Calculated properties

Calculations on a Zn atom (bonded to 4 O; to 5 O without the defect; 3.78 Å from the defect) at interstitial H (charge -1; as a hydroxyl; nearest metals Zn at 2.3 Å, In at 2.6 Å, Zn at 2.9 Å, In at 2.9 Å and Ga at 2.9 Å) in a-InGaZnO4 at a low density of 5.53 g/cm³ with r²SCAN (remark: not checked against measurements; a learned potential made the glass; metals trap two of the electrons, and in HSE06 such forms are almost never as stable as charge +1; without the cell's charged background, about 0.2 eV higher per unit of positive charge; with the core hole its sign may differ) yield a Zn 1s BE shift (initial state only) vs. mean Zn BE of the defect-free film of 0.12 eV and a Zn 1s binding energy shift in the initial-state approximation, relative to the same atom without the defect of 0.23 eV.

Calculations on a Zn atom (bonded to 4 O; 3.15 Å from the defect) at an O vacancy (charge 0; the missing O was bonded to 1 In and 3 Zn; nearest metals Zn at 1.7 Å, Zn at 1.9 Å, In at 2.2 Å, Zn at 2.4 Å and Zn at 3.1 Å) in amorphous In-Zn oxide (In:Zn = 1:3) with r²SCAN (remark: not checked against measurements; a learned potential made the glass; it may ionize in a larger cell; with the core hole its sign may differ) yield a Zn 1s BE shift (initial state only) vs. mean Zn BE of the defect-free film of 0.42 eV and a Zn 1s binding energy shift in the initial-state approximation, relative to the same atom without the defect of 0.00 eV.

Calculations on a Zn atom (bonded to 3 O; 3.34 Å from the defect) at an O vacancy holding one H (charge -1; as H on metal; the missing O was bonded to 1 Ga and 2 Zn; nearest metals Ga at 1.5 Å, Zn at 1.7 Å, Zn at 1.8 Å, Zn at 2.7 Å and Ga at 3.3 Å) in amorphous In-Ga-Zn-O (In:Ga:Zn = 1:3:6) with r²SCAN (remark: not checked against measurements; a learned potential made the glass; metals trap two of the electrons, and in HSE06 such forms are almost never as stable as charge +1; without the cell's charged background, about 0.2 eV higher per unit of positive charge; with the core hole its sign may differ) yield a Zn 1s BE shift (initial state only) vs. mean Zn BE of the defect-free film of 0.60 eV and a Zn 1s binding energy shift in the initial-state approximation, relative to the same atom without the defect of -0.06 eV.

Calculations on a Zn atom (bonded to 4 O; 2.78 Å from the defect) at an O vacancy (charge 0; the missing O was bonded to 1 In, 1 Ga and 2 Zn; nearest metals Ga at 1.7 Å, In at 1.8 Å, Zn at 1.9 Å, Zn at 2.8 Å and Zn at 2.9 Å) in amorphous In-Ga-Zn oxide (In:Ga:Zn = 5:1:6) with r²SCAN (remark: not checked against measurements; a learned potential made the glass; with the core hole its sign may differ) yield a Zn 1s BE shift (initial state only) vs. mean Zn BE of the defect-free film of 0.10 eV and a Zn 1s binding energy shift in the initial-state approximation, relative to the same atom without the defect of -0.04 eV.